Simulation summary

Crystal & Symmetry & Case & Functional & Result \\
\hline
RbGaCl₄ (rubidium tetrachlorogallate) & Pnma & - & r2SCAN+rVV10 & average Bader volume of Rb 29.4 Å³; average Bader volume of Ga 10.7 Å³; average Bader volume of Cl 34.1 Å³ \\
CaLa₂Si₆ & P6/mmm & - & DFT-r2SCAN & volume 21.3 Å³ per atom \\
Pu3CSb & Pm-3m & 121Sb Mössbauer spectrum & DFT-r2SCAN & Sb IS vs. InSb 1.63 mm/s; electric quadrupole interaction parameter eQV_zz for antimony 0.00 mm/s \\
Y2Sc2Ge2N & I4/mmm & - & DFT-r2SCAN & B_0 100 GPa \\
Sr3Fe2PtO9 & P-3m1 & - & r2SCAN+U & L* 56; color coordinate a* 5; CIE b* 13; C* value in CIELAB color space 14 \\
K₃LiIrO₄ & C2/c & - & DFT-r2SCAN & avg. Bader charge (K) 0.83 e; avg. Bader charge (Li) 0.88 e; avg. Bader charge (Ir) 1.35 e; avg. Bader charge (O) -1.18 e \\
MnPt₉Ga₂ & P4/mmm & - & DFT-r2SCAN & NN Pt–Ga separation 2.76 Å; closest Pt–Pt contact distance 2.76 Å; NN Mn–Pt separation 2.77 Å \\
CaYPdAu & Amm2 & - & DFT-r2SCAN & plasma frequency ω_p 4.29 eV; v_F,rms 5.34 ×10⁵ m/s; product of electrical resistivity ρ and carrier mean free path λ 15.5 ×10⁻¹⁶ Ω m²; min. plasma freq. 3.55 eV; maximum Drude plasma frequency 4.88 eV; ρλ product along the best axis 12.7 ×10⁻¹⁶ Ω m² \\
MoNiP & Pnma & - & DFT-r2SCAN & B_0 252 GPa \\
AgFeCl₃ & C2/m & - & r2SCAN+U+rVV10 & energy above the convex hull 20 meV atom⁻¹; crystallographic density D_x 4.27 g cm⁻³ \\
CsGeH & P2₁/m & - & r2SCAN+rVV10 & EFG tensor eigenvalue V_zz for Cs 6.16 ×10²¹ V/m²; electric field gradient asymmetry η at the cesium nucleus 0.37; magnitude of C_Q(Cs) 0.511 MHz; highest Cs NQR frequency 0.108 MHz; EFG tensor eigenvalue V_zz for Ge -7.78 ×10²¹ V/m²; electric field gradient asymmetry η at the germanium nucleus 0.22 \\
K₂FeGeTe₄ & I4̄2m & - & r2SCAN+rVV10 shifted to the HSE06 gap & calculated absorption onset relative to the band gap 0.49 eV; direct-transition absorption onset at α = 10 × 10⁴ cm⁻¹ 1.50 eV; α at 589 nm (direct transitions only) 7.6 per μm; photovoltaic efficiency limit of a 0.5 μm film from direct optical transitions 18.7 % \\
Ba₂BiAlTe₅ & Cmc2₁ & - & r2SCAN + SOC & spin-orbit-induced spin splitting in the valence band 5 meV; valence-band spin-splitting coefficient α 0.25 eV Å; magnitude of the conduction-band spin splitting 3 meV \\
CuHPO3·2H2O & P212121 & - & DFT-r2SCAN & splitting between the top valence band and the next same-spin band 0.06 eV \\
Y3RhIr2Zn3 & P-62m & - & DFT-r2SCAN & average Bader volume of Y 14.7 Å³; average Bader volume of Rh 22.4 Å³; average Bader volume of Ir 27.7 Å³; average Bader volume of Zn 15.9 Å³ \\
ZrAgAl & Cmcm & - & DFT-r2SCAN & real part of the dielectric constant at a wavelength of 633 nm 2.9; imaginary relative permittivity (2nk) at 633 nm 26 \\